formula	symmetry	case	functional	H–C bond length at the defect [angstrom]
4H-SiC	P63mc	Ge on Si's site next to interstitial H, 4H polytype, charge +1, Cs symmetry	PBEsol at r2SCAN's lattice	1.134